Calculated properties

According to r²SCAN-D4//ωB97X-D3(BJ), gaseous Zr(OMe)2 (name: dimethoxozirconium) (remark: not checked against measurements) has a VDE of the anion of 0.51 eV.
At the B2GP-PLYP-D3(BJ)//ωB97X-D3(BJ) level, gaseous IrMeF3 (name: trifluoro(methyl)iridium) (remark: not checked against measurements) shows a VDE of the anion of 4.17 eV.
According to PBE0-D3(BJ)//ωB97X-D3(BJ), gaseous PdCp(NH2) (name: amido(cyclopentadienyl)palladium) (remark: not checked against measurements; lacks the spin-orbit correction) has a vertical detachment energy of the rearranged negative ion of 2.03 eV.
At the PBE0-D3(BJ)//ωB97X-D3(BJ) level, gaseous MoBr2(CO)3 (name: dibromotricarbonylmolybdenum) (remark: not checked against measurements) shows a VDE of the anion of 3.85 eV.
According to r²SCAN-D4//ωB97X-D3(BJ), gaseous MnMe(CO) (name: carbonyl(methyl)manganese) (remark: not checked against measurements) has a VDE of the anion of 0.67 eV.
At the r²SCAN-D4//ωB97X-D3(BJ) level, gaseous CF3C≡CF (name: tetrafluoropropyne) (remark: not checked against measurements) shows a VDE of the anion of 2.61 eV.
At the CCSD(T)//ωB97X-D3(BJ) level, gaseous HONO (name: nitrous acid) (remark: not checked against measurements) shows a VDE of the anion of 0.73 eV.
At the r²SCAN-D4//ωB97X-D3(BJ) level, gaseous BCl(OEt) (name: chloro(ethoxo)boron) (remark: not checked against measurements; an electronic state is unsure) shows a VDE of the anionic complex of weakly interacting fragments of 3.96 eV.